Relaxed structures from a DFT study of Ta at the coincidence interface of Ru(0001) with N-terminated WC-type TaN(0001)

They can include metastable forms and reference structures, such as a clean host or a free molecule. Learned potentials proposed many of the starting structures, and made any amorphous part.

A periodic cell (N52Ru95Ta40), relaxed in r2SCAN with the first 42 atoms held:
187
Lattice="10.8172 0 0 -5.4086 9.368 0 -5.4086 3.1227 22.3276" pbc="T T T"
Ta 5.382 3.135 19.034
Ta -2.513 3.827 19.01
Ta 0.411 4.533 19.034
Ta 3.305 5.283 19.022
Ta -4.585 6.02 19.01
Ta -1.65 6.718 19.01
Ta 1.244 7.453 19.029
Ta -6.669 8.159 19.029
Ta -3.723 8.896 19.034
Ta -0.824 9.621 19.022
Ta -8.732 10.321 19.029
Ta -5.82 11.028 19.022
Ta -2.916 11.767 19.061
N -2.916 5.522 20.111
N -0.888 3.342 20.158
N -5.817 4.856 20.158
N -0.02 6.228 20.165
N -4.975 7.676 20.165
N -2.042 8.367 20.158
N -9.161 12.029 20.165
N 2.049 4.13 20.273
N 2.893 6.957 20.268
N 0.831 9.142 20.268
N -7.063 9.834 20.268
N -4.194 10.517 20.273
N -1.194 11.285 20.273
Ru 2.553 5.537 21.945
Ru -0.228 10.146 21.945
Ru -5.663 10.25 21.945
Ru 3.923 3.107 22.012
Ru 1.165 3.283 22.012
Ru -6.988 7.843 22.005
Ru 1.131 7.888 22.005
Ru -8.298 10.202 22.005
Ru -3.017 10.175 22.012
Ru -4.207 3.129 22.051
Ru -1.509 3.239 22.06
Ru -5.596 5.445 22.06
Ru -2.916 5.522 22.095
Ru -0.198 5.599 22.051
Ru -4.342 7.836 22.051
Ru -1.642 7.881 22.06
Ru -2.911 5.54 1.734
Ru 3.838 7.869 1.749
Ru -0.215 0.847 1.786
Ru 7.92 0.85 1.751
Ru 2.493 0.854 1.8
Ru 5.214 0.853 1.789
Ru -1.555 3.2 1.751
Ru 1.15 3.203 1.798
Ru 3.855 3.19 1.799
Ru 6.577 3.187 1.757
Ru 5.202 5.535 1.76
Ru -0.209 5.566 1.757
Ru 2.497 5.551 1.787
Ru -4.28 7.864 1.759
Ru -1.561 7.883 1.751
Ru 1.148 7.895 1.753
Ru -0.192 2.434 3.895
Ru 2.505 2.436 3.923
Ru 5.21 2.437 3.909
Ru 7.923 2.43 3.882
Ru -1.547 4.779 3.86
Ru 1.151 4.777 3.897
Ru 3.853 4.775 3.906
Ru 6.561 4.774 3.871
Ru -2.908 7.122 3.873
Ru -0.199 7.131 3.883
Ru 2.499 7.121 3.916
Ru 5.2 7.113 3.885
Ru -4.253 9.464 3.903
Ru -1.552 9.47 3.903
Ru 1.158 9.469 3.905
Ru 3.859 9.455 3.901
Ru -0.202 0.895 6.043
Ru 7.924 0.896 6.044
Ru -1.543 3.244 6.031
Ru 6.569 3.233 6.03
Ru -2.892 5.584 6.011
Ru -0.195 5.594 6.031
Ru -4.243 7.924 6.026
Ru -1.548 7.921 6.041
Ru 3.853 7.928 6.034
Ru 2.511 0.897 6.062
Ru 5.223 0.897 6.065
Ru 1.156 3.248 6.057
Ru 3.877 3.237 6.056
Ru 2.51 5.592 6.053
Ru 5.216 5.589 6.065
Ru 1.165 7.927 6.055
Ru 7.926 2.475 8.148
Ru -1.532 4.822 8.124
Ru 6.572 4.816 8.145
Ru -2.901 7.154 8.144
Ru 5.205 7.195 8.148
Ru -0.191 2.467 8.173
Ru 2.516 2.489 8.183
Ru 5.232 2.471 8.194
Ru 1.164 4.831 8.174
Ru 3.871 4.832 8.189
Ru -0.181 7.165 8.153
Ru 2.532 7.157 8.208
Ru -4.253 9.525 8.174
Ru -1.53 9.505 8.184
Ru 1.171 9.508 8.193
Ru 3.865 9.5 8.189
Ru 3.893 3.189 10.217
Ru 6.658 3.189 10.218
Ru -1.472 3.317 10.216
Ru 1.224 3.357 10.227
Ru -2.869 5.592 10.186
Ru -0.185 5.688 10.209
Ru -4.234 7.971 10.215
Ru -1.623 7.967 10.207
Ru -2.948 10.326 10.218
Ru 2.522 5.609 10.321
Ru 3.856 7.949 10.33
Ru 1.113 7.979 10.271
Ru -5.56 10.334 10.332
Ru -0.249 10.286 10.338
Ru 2.555 10.34 10.271
Ta 5.276 5.633 10.415
N -7.076 9.782 11.949
N 4.184 1.891 12.018
N 2.029 4.048 12.037
N 2.898 6.893 12.005
N -4.998 7.522 12.043
N 0.801 9.09 12.002
N -4.193 10.495 12.013
N 7.016 2.625 12.113
N -0.896 3.312 12.122
N -0.025 6.15 12.131
N -2.048 8.319 12.122
N 5.007 4.764 12.168
N -2.963 5.497 12.172
Ta 2.482 2.348 13.224
Ta 1.241 7.409 13.235
Ta -6.678 8.113 13.244
Ta -3.772 8.834 13.224
Ta 2.07 10.274 13.234
Ta -5.838 10.979 13.241
Ta 5.382 3.069 13.301
Ta -2.53 3.789 13.261
Ta 0.4 4.493 13.269
Ta 3.294 5.233 13.269
Ta -4.602 5.958 13.343
Ta -1.67 6.67 13.256
Ta -0.847 9.578 13.252
N -3.76 2.602 14.747
N -0.845 3.31 14.745
N 2.062 4.037 14.733
N -0.006 6.208 14.744
N 2.892 6.931 14.718
N -5.015 7.664 14.736
N -2.088 8.38 14.737
N 0.825 9.097 14.713
N -7.085 9.805 14.707
N -4.17 10.525 14.715
N -1.27 11.254 14.735
N 4.957 4.766 14.776
N -2.923 5.489 14.77
Ta 2.482 2.372 16.144
Ta -2.507 3.81 16.142
Ta 0.405 4.529 16.145
Ta 3.309 5.256 16.148
Ta -1.67 6.701 16.139
Ta 1.236 7.421 16.136
Ta -6.671 8.142 16.137
Ta -3.753 8.865 16.135
Ta -0.843 9.584 16.137
Ta 2.07 10.3 16.135
Ta -5.833 11.016 16.135
Ta 5.39 3.094 16.155
Ta -4.593 5.981 16.158
N -3.753 2.617 17.542
N -0.837 3.324 17.536
N 4.963 4.791 17.544
N -2.918 5.506 17.525
N -0.003 6.228 17.539
N -5.005 7.678 17.54
N -2.077 8.401 17.534
N 2.064 4.054 17.563
N 2.893 6.951 17.557
N 0.829 9.118 17.555
N -7.077 9.822 17.555
N -4.158 10.548 17.557
N -1.265 11.279 17.563

A periodic cell (N52Ru95Ta40), relaxed in r2SCAN with the first 42 atoms held:
187
Lattice="10.8172 0 0 -5.4086 9.368 0 -5.4086 3.1227 22.3276" pbc="T T T"
Ta 5.382 3.135 19.034
Ta -2.513 3.827 19.01
Ta 0.411 4.533 19.034
Ta 3.305 5.283 19.022
Ta -4.585 6.02 19.01
Ta -1.65 6.718 19.01
Ta 1.244 7.453 19.029
Ta -6.669 8.159 19.029
Ta -3.723 8.896 19.034
Ta -0.824 9.621 19.022
Ta -8.732 10.321 19.029
Ta -5.82 11.028 19.022
Ta -2.916 11.767 19.061
N -2.916 5.522 20.111
N -0.888 3.342 20.158
N -5.817 4.856 20.158
N -0.02 6.228 20.165
N -4.975 7.676 20.165
N -2.042 8.367 20.158
N -9.161 12.029 20.165
N 2.049 4.13 20.273
N 2.893 6.957 20.268
N 0.831 9.142 20.268
N -7.063 9.834 20.268
N -4.194 10.517 20.273
N -1.194 11.285 20.273
Ru 2.553 5.537 21.945
Ru -0.228 10.146 21.945
Ru -5.663 10.25 21.945
Ru 3.923 3.107 22.012
Ru 1.165 3.283 22.012
Ru -6.988 7.843 22.005
Ru 1.131 7.888 22.005
Ru -8.298 10.202 22.005
Ru -3.017 10.175 22.012
Ru -4.207 3.129 22.051
Ru -1.509 3.239 22.06
Ru -5.596 5.445 22.06
Ru -2.916 5.522 22.095
Ru -0.198 5.599 22.051
Ru -4.342 7.836 22.051
Ru -1.642 7.881 22.06
Ru -2.916 5.522 1.742
Ru -1.565 7.866 1.75
Ru -0.221 0.829 1.787
Ru 2.485 0.838 1.797
Ru 5.208 0.834 1.788
Ru 7.915 0.833 1.752
Ru -1.562 3.18 1.75
Ru 1.144 3.186 1.797
Ru 3.848 3.174 1.796
Ru 6.574 3.17 1.757
Ru -0.216 5.548 1.757
Ru 2.489 5.534 1.788
Ru 5.196 5.519 1.75
Ru -4.29 7.847 1.756
Ru 1.138 7.877 1.752
Ru 3.833 7.854 1.752
Ru -0.203 2.394 3.896
Ru 2.491 2.398 3.924
Ru 5.194 2.396 3.898
Ru 7.911 2.392 3.888
Ru -1.56 4.74 3.867
Ru 1.142 4.739 3.897
Ru 3.835 4.732 3.897
Ru 6.547 4.735 3.867
Ru -2.921 7.086 3.867
Ru -0.212 7.093 3.888
Ru 2.484 7.084 3.905
Ru 5.186 7.077 3.888
Ru -4.27 9.427 3.898
Ru -1.566 9.435 3.897
Ru 1.145 9.43 3.904
Ru 3.847 9.416 3.905
Ru -1.568 3.169 6.019
Ru 6.559 3.165 6.021
Ru -2.918 5.522 6.028
Ru -0.207 5.538 6.021
Ru 5.187 5.529 6.019
Ru -4.288 7.86 6.021
Ru -1.555 7.867 6.018
Ru 1.137 3.187 6.061
Ru 3.849 3.177 6.06
Ru 2.49 5.532 6.055
Ru 1.14 7.868 6.051
Ru 3.837 7.863 6.052
Ru -5.631 10.2 6.055
Ru -2.923 10.2 6.06
Ru -0.204 10.201 6.055
Ru 2.494 10.201 6.051
Ru -1.556 4.736 8.103
Ru 6.538 4.734 8.103
Ru -2.919 7.093 8.103
Ru -0.212 2.389 8.175
Ru 2.49 2.398 8.191
Ru 5.201 2.382 8.174
Ru 7.908 2.395 8.163
Ru 3.834 4.744 8.175
Ru 1.149 4.754 8.176
Ru -0.216 7.09 8.164
Ru 2.487 7.086 8.202
Ru 5.188 7.076 8.163
Ru -4.287 9.427 8.175
Ru -1.558 9.428 8.175
Ru 1.143 9.425 8.203
Ru 3.842 9.42 8.202
Ru 3.888 3.103 10.217
Ru 6.612 3.121 10.221
Ru -1.473 3.226 10.224
Ru 1.182 3.255 10.22
Ru 5.189 5.417 10.224
Ru -0.196 5.605 10.223
Ru -4.351 7.834 10.223
Ru -1.652 7.92 10.225
Ru -3.006 10.203 10.219
Ta -2.918 5.521 10.262
Ru 2.521 5.475 10.343
Ru 3.851 7.791 10.29
Ru 1.071 7.892 10.291
Ru -0.27 10.204 10.341
Ru 2.549 10.248 10.292
Ru -5.598 10.252 10.34
N 4.192 1.929 12.017
N 2.05 4.106 12.017
N 2.902 6.948 11.983
N 0.82 9.138 11.981
N -7.061 9.846 11.982
N -4.173 10.532 12.017
N 7.036 2.672 12.12
N -0.888 3.345 12.134
N 5.003 4.855 12.136
N -0.013 6.2 12.12
N -4.952 7.696 12.121
N -2.043 8.366 12.135
N -2.915 5.522 12.222
Ta 2.493 2.399 13.221
Ta 1.249 7.452 13.239
Ta -6.67 8.164 13.239
Ta 2.081 10.318 13.239
Ta 5.382 3.13 13.262
Ta -2.512 3.816 13.292
Ta 0.414 4.536 13.262
Ta 3.306 5.285 13.255
Ta -4.594 6.025 13.292
Ta -1.642 6.723 13.293
Ta -3.728 8.9 13.261
Ta -0.824 9.62 13.254
Ta -5.823 11.028 13.254
N -3.753 2.632 14.745
N 2.07 4.072 14.729
N 0.005 6.242 14.745
N 2.9 6.966 14.714
N -5.001 7.691 14.745
N 0.835 9.131 14.714
N -7.075 9.837 14.714
N -4.154 10.565 14.728
N -1.257 11.296 14.729
N -0.837 3.339 14.751
N 4.971 4.812 14.752
N -2.916 5.522 14.783
N -2.065 8.414 14.751
Ta 2.492 2.399 16.142
Ta 5.397 3.123 16.145
Ta -2.502 3.834 16.149
Ta 0.413 4.553 16.145
Ta 3.316 5.282 16.14
Ta -4.585 6.007 16.149
Ta -1.662 6.725 16.149
Ta 1.246 7.445 16.137
Ta -6.663 8.164 16.137
Ta -3.742 8.89 16.145
Ta -0.832 9.612 16.14
Ta 2.077 10.324 16.137
Ta -5.825 11.04 16.14
N -3.753 2.632 17.541
N -0.831 3.34 17.538
N 4.969 4.807 17.538
N -2.916 5.522 17.529
N 0.005 6.242 17.541
N -5 7.691 17.541
N -2.069 8.418 17.538
N 2.07 4.07 17.561
N 2.898 6.964 17.556
N 0.835 9.133 17.556
N -7.073 9.836 17.556
N -4.152 10.566 17.561
N -1.258 11.297 17.56

A periodic cell (N52Ru95Ta40), relaxed in r2SCAN with the first 42 atoms held:
187
Lattice="10.8172 0 0 -5.4086 9.368 0 -5.4086 3.1227 22.3276" pbc="T T T"
Ta 5.382 3.135 19.034
Ta -2.513 3.827 19.01
Ta 0.411 4.533 19.034
Ta 3.305 5.283 19.022
Ta -4.585 6.02 19.01
Ta -1.65 6.718 19.01
Ta 1.244 7.453 19.029
Ta -6.669 8.159 19.029
Ta -3.723 8.896 19.034
Ta -0.824 9.621 19.022
Ta -8.732 10.321 19.029
Ta -5.82 11.028 19.022
Ta -2.916 11.767 19.061
N -2.916 5.522 20.111
N -0.888 3.342 20.158
N -5.817 4.856 20.158
N -0.02 6.228 20.165
N -4.975 7.676 20.165
N -2.042 8.367 20.158
N -9.161 12.029 20.165
N 2.049 4.13 20.273
N 2.893 6.957 20.268
N 0.831 9.142 20.268
N -7.063 9.834 20.268
N -4.194 10.517 20.273
N -1.194 11.285 20.273
Ru 2.553 5.537 21.945
Ru -0.228 10.146 21.945
Ru -5.663 10.25 21.945
Ru 3.923 3.107 22.012
Ru 1.165 3.283 22.012
Ru -6.988 7.843 22.005
Ru 1.131 7.888 22.005
Ru -8.298 10.202 22.005
Ru -3.017 10.175 22.012
Ru -4.207 3.129 22.051
Ru -1.509 3.239 22.06
Ru -5.596 5.445 22.06
Ru -2.916 5.522 22.095
Ru -0.198 5.599 22.051
Ru -4.342 7.836 22.051
Ru -1.642 7.881 22.06
Ru -2.915 5.524 1.735
Ru -0.221 0.831 1.791
Ru 2.489 0.84 1.798
Ru 5.208 0.837 1.787
Ru 7.918 0.832 1.754
Ru -1.559 3.184 1.754
Ru 1.147 3.189 1.798
Ru 3.85 3.175 1.8
Ru 6.572 3.172 1.757
Ru -0.213 5.549 1.76
Ru 2.491 5.532 1.786
Ru 5.199 5.517 1.751
Ru -4.287 7.851 1.76
Ru -1.565 7.868 1.753
Ru 1.141 7.88 1.756
Ru 3.836 7.858 1.754
Ru -0.205 2.406 3.893
Ru 2.496 2.401 3.929
Ru 5.199 2.401 3.903
Ru 7.917 2.401 3.873
Ru -1.556 4.747 3.866
Ru 1.144 4.743 3.902
Ru 3.841 4.737 3.901
Ru 6.553 4.737 3.865
Ru -2.917 7.089 3.867
Ru -0.209 7.096 3.886
Ru 2.484 7.087 3.897
Ru 5.198 7.078 3.874
Ru -4.262 9.421 3.894
Ru -1.564 9.435 3.902
Ru 1.144 9.43 3.897
Ru 3.852 9.419 3.926
Ru -0.197 0.849 6.039
Ru 7.893 0.848 6.036
Ru -1.56 3.183 6.039
Ru 6.562 3.181 6.037
Ru -2.913 5.527 6.017
Ru -0.209 5.533 6.039
Ru 5.204 5.522 6.033
Ru 3.843 7.846 6.034
Ru -4.271 7.869 6.043
Ru -1.56 7.867 6.039
Ru 1.154 7.875 6.05
Ru 1.142 3.191 6.062
Ru 3.856 3.183 6.067
Ru 2.495 5.534 6.059
Ru -2.918 10.203 6.064
Ru -0.202 10.207 6.057
Ru 6.557 4.738 8.143
Ru -1.559 4.751 8.138
Ru -2.912 7.088 8.141
Ru -0.207 2.423 8.188
Ru 2.496 2.401 8.197
Ru 5.214 2.388 8.192
Ru 7.904 2.427 8.163
Ru 1.154 4.755 8.197
Ru 3.845 4.755 8.187
Ru -0.194 7.096 8.162
Ru 2.478 7.061 8.216
Ru 5.225 7.07 8.161
Ru -4.255 9.427 8.205
Ru -1.554 9.436 8.193
Ru 1.113 9.42 8.207
Ta 3.833 9.409 8.234
Ru 3.888 3.117 10.221
Ru 6.624 3.148 10.234
Ru 1.193 3.245 10.232
Ru -1.483 3.253 10.224
Ru 5.219 5.419 10.228
Ru -2.912 5.527 10.188
Ru -0.212 5.613 10.223
Ru -4.325 7.819 10.223
Ru -1.641 7.9 10.227
Ru -2.976 10.227 10.243
Ru 2.54 5.473 10.35
Ru 3.899 7.763 10.34
Ru 1.095 7.889 10.294
Ru 2.535 10.255 10.316
Ru -0.268 10.206 10.351
Ru -5.586 10.313 10.401
N 4.188 1.924 12.024
N 2.053 4.107 12.029
N 2.88 6.953 12.003
N 0.827 9.14 11.985
N -7.055 9.853 11.972
N -4.17 10.522 12.037
N 7.028 2.68 12.125
N -0.891 3.356 12.134
N 5.003 4.849 12.132
N -0.016 6.191 12.119
N -4.974 7.702 12.111
N -2.052 8.366 12.127
N -2.923 5.524 12.164
Ta 2.489 2.399 13.225
Ta 1.24 7.451 13.244
Ta -6.68 8.167 13.248
Ta 2.074 10.32 13.247
Ta 5.377 3.126 13.269
Ta -2.519 3.828 13.265
Ta 0.414 4.535 13.268
Ta 3.306 5.287 13.256
Ta -4.591 6.027 13.266
Ta -1.654 6.716 13.265
Ta -3.735 8.893 13.267
Ta -0.828 9.618 13.255
Ta -5.824 11.032 13.26
N -3.757 2.634 14.745
N 2.07 4.072 14.733
N 4.97 4.811 14.749
N 0.001 6.239 14.743
N 2.896 6.966 14.719
N -5.002 7.692 14.743
N -2.071 8.413 14.748
N 0.832 9.132 14.717
N -7.08 9.839 14.713
N -4.158 10.565 14.734
N -1.261 11.293 14.731
N -0.838 3.341 14.751
N -2.919 5.523 14.758
Ta 2.49 2.398 16.145
Ta 5.396 3.123 16.146
Ta -2.504 3.835 16.141
Ta 0.411 4.553 16.145
Ta 3.316 5.281 16.142
Ta -4.587 6.006 16.14
Ta -1.665 6.724 16.141
Ta 1.242 7.445 16.139
Ta -6.665 8.164 16.139
Ta -3.745 8.889 16.145
Ta -0.835 9.611 16.14
Ta 2.074 10.325 16.138
Ta -5.827 11.041 16.142
N -3.753 2.635 17.54
N -0.835 3.341 17.537
N 4.969 4.808 17.537
N -2.918 5.522 17.522
N 0.001 6.242 17.54
N -5.001 7.689 17.54
N -2.07 8.416 17.537
N 2.069 4.07 17.562
N 2.897 6.964 17.557
N 0.833 9.133 17.557
N -7.074 9.836 17.558
N -4.154 10.565 17.562
N -1.259 11.296 17.561

A slab (N52Ru96Ta40), relaxed in r2SCAN with the first 42 atoms held:
188
Lattice="10.8172 0 0 -5.4086 9.368 0 0 0 33.39" pbc="T T F"
Ta 4.583 0.255 13.347
Ta -0.413 1.661 13.347
Ta 8.302 3.828 13.335
Ta 3.303 5.285 13.347
Ta 6.23 6.021 13.335
Ta -1.652 6.719 13.335
Ta 7.492 0.954 13.354
Ta 2.491 2.4 13.387
Ta 5.381 3.136 13.359
Ta 0.409 4.535 13.359
Ta 1.243 7.454 13.354
Ta 4.147 8.16 13.354
Ta -3.725 8.898 13.359
N -2.918 5.523 14.436
N 7.064 2.662 14.49
N -0.89 3.343 14.483
N 4.998 4.857 14.483
N -0.022 6.229 14.49
N 5.84 7.677 14.49
N -2.044 8.369 14.483
N 9.161 0.468 14.593
N 1.214 1.15 14.598
N 4.213 1.919 14.598
N 2.047 4.132 14.598
N 2.891 6.958 14.593
N 0.83 9.143 14.593
Ru 2.39 0.808 16.337
Ru 5.179 0.779 16.27
Ru 7.926 0.835 16.33
Ru -0.256 0.883 16.27
Ru 3.921 3.108 16.337
Ru 1.163 3.284 16.337
Ru 2.551 5.538 16.27
Ru 3.827 7.844 16.33
Ru 1.129 7.889 16.33
Ru 6.608 3.131 16.376
Ru -1.511 3.24 16.385
Ru 5.219 5.446 16.385
Ru -2.918 5.523 16.42
Ru -0.2 5.601 16.376
Ru -4.344 7.837 16.376
Ru -1.644 7.882 16.385
Ta 1.662 5.761 5.469
N 2.071 4.096 6.324
N 0.013 6.241 6.318
N 2.898 6.953 6.32
N 9.135 0.464 6.479
N 1.248 1.21 6.488
N 4.143 1.94 6.485
N 7.066 2.649 6.494
N -0.835 3.352 6.499
N 4.992 4.815 6.502
N -2.897 5.534 6.467
N 5.807 7.693 6.48
N -2.089 8.394 6.483
N 0.816 9.132 6.504
Ta 6.243 6.016 7.438
Ta 4.555 0.234 7.462
Ta 7.493 0.946 7.477
Ta -0.414 1.672 7.457
Ta 5.379 3.117 7.483
Ta 8.326 3.866 7.471
Ta -1.627 6.718 7.543
Ta 4.133 8.142 7.548
Ta -3.749 8.891 7.468
Ta 2.478 2.434 7.559
Ta 0.375 4.534 7.643
Ta 3.364 5.264 7.645
Ta 1.237 7.492 7.642
N 9.154 0.464 9.078
N 1.264 1.212 9.092
N 4.14 1.924 9.086
N 7.063 2.634 9.077
N -0.834 3.366 9.106
N 2.069 4.09 9.074
N 4.973 4.795 9.109
N -2.909 5.531 9.066
N 0.01 6.241 9.066
N 2.899 6.955 9.068
N 5.801 7.7 9.081
N -2.079 8.391 9.082
N 0.834 9.12 9.11
Ta 8.311 3.838 10.45
Ta 6.234 6.007 10.444
Ta 4.57 0.242 10.46
Ta 7.486 0.961 10.461
Ta -0.418 1.674 10.458
Ta 2.492 2.397 10.48
Ta 5.402 3.119 10.464
Ta 0.406 4.556 10.485
Ta 3.323 5.28 10.485
Ta -1.671 6.725 10.452
Ta 1.243 7.449 10.484
Ta 4.158 8.167 10.463
Ta -3.746 8.887 10.455
N -2.919 5.521 11.841
N 9.152 0.47 11.886
N 1.251 1.196 11.89
N 4.152 1.93 11.891
N 7.067 2.637 11.866
N -0.841 3.338 11.864
N 2.068 4.072 11.9
N 4.98 4.808 11.865
N -0.005 6.245 11.874
N 2.899 6.966 11.895
N 5.82 7.685 11.863
N -2.072 8.417 11.861
N 0.83 9.141 11.889
Ru 1.137 1.633 18.403
Ru 3.831 1.609 18.403
Ru 6.527 1.602 18.411
Ru 9.247 1.619 18.406
Ru -0.201 3.956 18.439
Ru 2.504 3.954 18.403
Ru 5.185 3.951 18.439
Ru 1.162 6.293 18.412
Ru 3.846 6.304 18.406
Ru -0.213 8.64 18.406
Ru 2.49 8.644 18.39
Ru -2.922 8.657 18.439
Ru 5.191 8.668 18.411
Ru 7.893 3.959 18.452
Ru -1.561 6.296 18.452
Ru 6.549 6.308 18.452
Ru -0.215 0.844 20.542
Ru 5.187 0.827 20.542
Ru 7.897 0.836 20.529
Ru 2.5 5.514 20.542
Ru 1.139 7.857 20.53
Ru 3.846 7.862 20.53
Ru 2.482 0.837 20.566
Ru -1.566 3.182 20.558
Ru 1.146 3.181 20.566
Ru 3.844 3.167 20.566
Ru 6.55 3.17 20.559
Ru -2.918 5.518 20.573
Ru -0.21 5.523 20.56
Ru 5.2 5.516 20.559
Ru -4.276 7.86 20.559
Ru -1.57 7.857 20.558
Ru 1.136 1.612 22.712
Ru 3.843 1.613 22.712
Ru 6.547 1.61 22.706
Ru 9.249 1.609 22.703
Ru -0.214 3.955 22.706
Ru 2.49 3.957 22.712
Ru 5.193 3.955 22.706
Ru 7.898 3.953 22.711
Ru -1.564 6.298 22.711
Ru 1.14 6.3 22.706
Ru 3.839 6.3 22.703
Ru 6.544 6.299 22.71
Ru -2.919 8.641 22.706
Ru -0.211 8.641 22.703
Ru 2.49 8.639 22.693
Ru 5.191 8.64 22.706
Ru -0.217 0.831 24.835
Ru 2.488 0.832 24.841
Ru 5.193 0.831 24.835
Ru 7.898 0.83 24.836
Ru -1.567 3.172 24.838
Ru 1.137 3.173 24.841
Ru 3.84 3.173 24.841
Ru 6.544 3.172 24.839
Ru -2.921 5.515 24.841
Ru -0.214 5.515 24.839
Ru 2.488 5.516 24.835
Ru 5.191 5.514 24.838
Ru -4.274 7.859 24.839
Ru -1.568 7.859 24.838
Ru 1.137 7.859 24.835
Ru 3.839 7.857 24.835
Ru 1.138 1.612 26.888
Ru 3.84 1.613 26.888
Ru 6.548 1.609 26.884
Ru 9.25 1.61 26.884
Ru -0.213 3.954 26.884
Ru 2.489 3.953 26.887
Ru 5.193 3.951 26.884
Ru 7.899 3.951 26.882
Ru -1.566 6.297 26.882
Ru 1.138 6.299 26.884
Ru 3.841 6.296 26.884
Ru 6.544 6.296 26.882
Ru -2.921 8.639 26.884
Ru -0.214 8.638 26.884
Ru 2.489 8.637 26.882
Ru 5.191 8.637 26.884
